ordered Sn<sub>0.5</sub>Ge<sub>0.5</sub>O<sub>2</sub> (Cmmm, No. 65), substitutional iron impurity at the germanium site, 1 of 8 replaced by sX-LDA => theoretical gap between filled and empty levels 1.230 eV, net spin moment of the cell 2 μB, largest spin moment on one atom 3.229 μB
AuSbTe2 (Cmmm), neutral Au interstitial, 32-atom cell by HSE06 => density of states within about 0.4 eV of the Fermi level 0.381 states/eV per atom
Sc3GeS2, (001) film, about 11 Å thick ({110} on the underlying cubic axes), with Y for the outermost Sc by TM => work function 2.41 eV
Ti5C4O (Immm), (001) surface, 7.6 Å film by PBEsol+DMFT => largest lasting moment of a d shell in the paramagnet 0.094 μB, largest instantaneous moment of a d shell 1.533 μB, mass enhancement of the quasiparticles 1.132
Ta<sub>2</sub>Pd (Fmmm, No. 69), neutral vacancy on the tantalum sublattice, calculated in a cell of 27 atoms by rev-vdW-DF2 => density of states within about 0.4 eV of the Fermi level 0.780 states/eV per atom
Cs<sub>2</sub>RbFeF<sub>6</sub> (Fm-3m, No. 225), (110) face, film thickness 6.5 Å by PBEsol => largest spin moment on one atom 3.989 μB
Ba<sub>2</sub>IrPt<sub>3</sub>Ge<sub>4</sub> (P-4m2, No. 115), neutral barium interstitial, pure-element reservoirs, 30-atom supercell by PBEsol => formation energy 3.71 eV
BaUTe<sub>4</sub> (C2/m, No. 12), (100) face, film thickness 12.3 Å by PBEsol (remark: doubtful: the k-mesh, or the interpolation on it, may be too coarse) => largest spin moment on one atom 2.261 μB